DFT results

Q: What does SOGGA give for a substitutional Bi impurity at the Ti site (Bi_Ti) in C54 TiSi₂ (substituted fraction x = 1/12)?
A: The density of states within about 0.4 eV of the Fermi level is 0.405 states/eV per atom.

Q: What does r²SCAN give for a substitutional Fe impurity at the Ti site (Fe_Ti) (site 4 of 7) in HfTi₇C₄N₄ (space group R3m) (4.76% Fe doping)?
A: The density of states within about 0.4 eV of the Fermi level is 0.280 states/eV per atom, the spin polarisation near the Fermi level is -4.09 %, the net spin moment of the cell is 4.412 μB and the largest spin moment on one atom is 3.406 μB.

Q: What does PBEsol give for TiIrSi (titanium iridium silicide) (space group P6̄m2)?
A: The density of states within about 0.4 eV of the Fermi level is 0.665 states/eV per atom, the shear modulus (Hill average) is 91.68 GPa, the Young's modulus (Hill average) is 242.3 GPa, the elastic constant C11 is 413.9 GPa, the elastic constant C12 is 252.6 GPa and the elastic constant C13 is 92.44 GPa.

Task: estimate the HSE12s result for Hf4Zr2C3O2 (space group C2).
Answer: density of states within about 0.4 eV of the Fermi level 0.237 states/eV per atom and energy of mixing from Zr6C3O2 and Hf6C3O2 in the C2/m structure -3.401 meV/atom

Task: estimate the r²SCAN result for neutral interstitial C (Cᵢ) in intermetallic Sc₂AuAl₃ (space group R3̄m) (24 atoms/cell).
Answer: density of states within about 0.4 eV of the Fermi level 0.540 states/eV per atom

Task: estimate the HSEsol result for WMo₄Ge₁₀ (tungsten molybdenum germanide) (space group Fmmm).
Answer: density of states within about 0.4 eV of the Fermi level 0.123 states/eV per atom

Q: What does HSE06+D3(BJ) give for Hf₂Sn₃Se₁₀ (hafnium tin selenide) (space group C2/m)?
A: The density of states within about 0.4 eV of the Fermi level is 0.113 states/eV per atom.

Q: What does optPBE-vdW give for AlB₃PSb₂As (space group Pm)?
A: The density of states within about 0.4 eV of the Fermi level is 0.064 states/eV per atom.